Calculated properties

Ag2MgS4Si (space group P-42m)
functional: r2SCAN meta-GGA
formation energy: -0.76 eV/atom

NiPt4Al5 (space group P4/mmm)
functional: DFT (PBEsol)
V/N: 13.8 Å³ per atom

In2Mg2O5 (space group R3m), uniaxial strain ε = +1.5% along [0001]
functional: r2SCAN meta-GGA
ε(0): 13.0

Al3VZr2 (space group R-3m), uniaxial strain ε = +1.2% along [0001]
functional: DFT (PBEsol)
D(E) averaged from about 0.2 eV below to about 0.2 eV above E_F: 0.999 states/eV per atom
spin polarization near the Fermi level: -3.07 %
highest spin moment of any atom: 0.264 μ_B
E_strain: 1.468 meV per atom
axial stress under uniaxial loading (tensile positive): 2.396 GPa

Hf3Mg3NiPd5 (space group Cmm2), under an applied pressure of 16 GPa
functional: r2SCAN meta-GGA
D(E) averaged from about 0.4 eV below to about 0.4 eV above E_F: 0.586 states/eV per atom

InO6ScSnSr (space group R3)
functional: SOGGA
remark: doubtful
reciprocal of the direction-averaged inverse hole effective mass: 3.710 m_e

HgMg2Te5Zn2 (space group R3m), under +4.5% shear between [0001] and [11-20]
functional: PET-OMAD-S (machine-learned potential)
remark: without LO-TO splitting
maximum zone-center phonon frequency (no LO-TO splitting): 276 cm-1

Ag2CdGeTe4 (space group I-42m)
functional: r2SCAN meta-GGA
max. Γ phonon freq. (computed cell): 219.6 cm-1